formula, case, method, remark, result
F in an interstitial site at the (111) twin boundary of MnP-structured NiSi, 1.14 nm² per solute atom, r2SCAN, not checked against measurements; the cut leaves faces that lie above the crystal's plain ones, "solute-induced change in the work of separation per solute atom in the Rice-Wang model, lowest-energy site on either fracture surface (negative = embrittling) -3.70 eV; ΔW_sep (solute at its lowest-energy fracture-surface site) -0.52 J m⁻²; segregation energy at the free surface for the solute in its preferred site on either fracture surface, zero at an interstitial site in bulk NiSi (negative = segregates) -5.26 eV"
silicon (100)-(2×1) surface in which every dimer carries one OH group and one hydrogen atom (OH always on the same side of the row), "(dimethylamino)trimethylsilane adsorbed, 1.18 nm² slab cell, gas phase at 10 Pa", transition-state theory on rev-vdW-DF2//r2SCAN+rVV10, not checked against measurements, "log10 θ_mol,eq (fractional, non-reactive) at 250 °C -6.6"
sinoite (disilicon dinitride oxide), "V_O-Al_Si pair, charge 0, spin 1/2, about C1 symmetry, nucleus: Si with 3 N at 1.71 Å, with the most spin", DD-PBE0 on HSE06 geometries, this charge is never the stable one, ∫(ρ↑ − ρ↓) dV over the atom's Voronoi cell 0.451 electrons
clean Ru(0001), "reaction HfCp(NMe2)3 → C11H22HfN3* + H* (by C-H scission; HfCp(NMe2)3 = (cyclopentadienyl)tris(dimethylamido)hafnium) at a full inhibitor layer of C6H6 (bound by C6H6 → C6H6*; 2.5 per nm²), 1.57 nm² supercell", r2SCAN+rVV10, "the inhibitors move aside, over an unknown barrier", "dTS(C–H), reacting atoms 1.63 Å; dTS(H–Ru), reacting atoms 1.74 Å; dTS(C–Ru), reacting atoms 2.57 Å"
polar orthorhombic HfO2 (space group Pca2₁), (111) layer biaxially strained by 0%, HSE06 on r2SCAN+rVV10 geometries, not checked against measurements, theoretical VBM–CBM gap 6.15 eV
SiO2(101) surface (α-cristobalite) bearing 4.9 OH/nm² as single silanols, "reaction O-H* + HfCp(NMe2)3 → O-Hf(NMe2)3* + CpH (first ligand exchange), 1.63 nm² surface cell", RPBE//r2SCAN+rVV10, not checked against measurements; includes a rearrangement after desorption; other bonds change too, E_des of the gaseous product -1.12 eV
an O vacancy near the interface of monoclinic HfO2(001) on amorphous SiO2, "5.9 Å into the monoclinic HfO2 from interface 2, at a site bonded to 3 Hf", r2SCAN, one site in one model; the same calculation in HSE06 missed its lab check, "effective correlation energy U (negative for negative-U behavior), charge state +1 0.45 eV; effective correlation energy U (negative for negative-U behavior), charge state 0 1.09 eV; effective correlation energy U (negative for negative-U behavior), charge state -1 0.19 eV"
gas-phase dissociation Zn(Me-amd) → Zn + Me-amd, "Me-amd: N,N'-dimethylacetamidinato", r2SCAN-D4//ωB97X-D3(BJ), not checked against measurements, dissociation energy at 0 K 1.24 eV